Calculated properties

According to r2SCAN with HSE06 band edges, a S monovacancy in Cd1 Cu2 S2 Se2 Sn1 [C2] (optimal growth conditions for forming the defect) (remark: further charges may be stable) has an E_f(q = 0, EF = E_VBM) of 0.96 eV. At the HSE06 level, a Zn monovacancy in Hg1 S3 Zn2 [Fdd2] (site 8a: 0 0 0.5) shows an E(2+/0) - E_VBM of 0.59 eV, an E_CBM - E(2+/0) of 1.52 eV, an E(0/2-) - E_VBM of 0.83 eV and an E_CBM - E(0/2-) of 1.27 eV. According to r2SCAN, a neutral O monovacancy in Ge1 O1 Zr3 [Cmcm] (O-rich) has an unrelaxed formation energy E_f of 5.83 eV and a change in total magnetic moment of 0.0 μ_B. According to r2SCAN with HSE06 band edges, a H interstitial in Cu1 Ga1 O1 S1 [P2_1/c] (optimal growth conditions for forming the defect) has an E_f(q = +1, EF = E_VBM) of 1.24 eV and an E_f(q = -1, EF = E_VBM) of 2.72 eV. According to r2SCAN with HSE06 band edges, a Hg monovacancy in Ag1 Ga1 Hg2 S4 [I-42m] (optimal growth conditions for forming the defect) (remark: further charges may be stable) has an E_f(q = +4, EF = E_VBM) of 0.59 eV, an E_f(q = +2, EF = E_VBM) of 0.78 eV, an E_f(q = 0, EF = E_VBM) of 1.73 eV, an E_f(q = -1, EF = E_VBM) of 2.20 eV and an E_f(q = -2, EF = E_VBM) of 2.70 eV. According to r2SCAN with HSE06 band edges, a native Ba interstitial in Ba1 Ga1 H1 Sn1 [P3m1] (remark: further charges may be stable) has an E(2+/+) - E_VBM of 0.80 eV and an E_CBM - E(2+/+) of 0.02 eV. According to r2SCAN with HSE06 band edges, a native O interstitial in zircon-type LuVO4 has an E(2+/+) - E_VBM of 0.08 eV, an E_CBM - E(2+/+) of 4.40 eV, an E(+/0) - E_VBM of 1.07 eV, an E_CBM - E(+/0) of 3.40 eV, an E(0/2-) - E_VBM of 3.19 eV and an E_CBM - E(0/2-) of 1.29 eV. At the r2SCAN level, Bi1 In1 Pd2 Ti2(211) [I-42d] (outermost layer Pd, subsurface TiBi and Pd, from the bulk band edges) shows an electron affinity of 3.92 eV. According to r2SCAN, the (20-1) surface of Cu5Sn2S7 [C2] (ending in S over Cu and S) has an E_vac − EF of 5.85 eV. According to r2SCAN, Ir2 Si2 Y1(001) [P4/nmm] (outermost layer Si, subsurface 2 Ir) has an E_vac − EF of 5.07 eV. At the r2SCAN+rVV10 with HSE06 band edges level, a Cu antisite on the In site in Cu1 In3 P2 Te2 [P-4m2] (1d site at (0, 0, 0.5)) (remark: further charges may be stable) shows an E(0/-) - E_VBM of 0.04 eV, an E_CBM - E(0/-) of 0.76 eV, an E(-/2-) - E_VBM of 0.17 eV and an E_CBM - E(-/2-) of 0.63 eV. At the r2SCAN with HSE06 band edges level, a native N interstitial in C1 Mg1 N2 [P6_3/mmc] shows a number of unpaired electrons per defect of charge +1 of 0.00, a number of unpaired electrons per defect of charge 0 of 1, a number of unpaired electrons per defect of charge -1 of 0.00, a number of unpaired electrons per defect of charge -2 of 1 and a number of unpaired electrons per defect of charge -3 of 0.00. At the r2SCAN level, the (001) surface of Ba(OH)Br [Pnma] (ending in Br over BaH) shows a surface formation energy of 0.26 J/m2. According to HSE06, interstitial H in YScO3 [Ibca] has an E(+/-) - E_VBM of 3.70 eV and an E_CBM - E(+/-) of 1.94 eV. At the r2SCAN+rVV10 level, Sb4 Sc5 Te1(011) [Immm] (outermost layer half a plane of Te, subsurface Sc) shows a scalar surface stress ½ Tr f (positive if tensile) of 0.5 N/m. According to HSE06, a Ti substitutional on Si adjacent to an O interstitial in 4H-SiC has a net magnetic moment of the defect with charge +1 of 1 μ_B, a net magnetic moment of the defect with charge 0 of 0 μ_B and a net magnetic moment of the defect with charge -2 of 0 μ_B.